Calculated properties

According to PBEsol+SOC, the tetragonal AuFe2Rh(100) surface [I4/mmm, tetragonal] (5.7 Å thick) has a work function of 4.89 eV.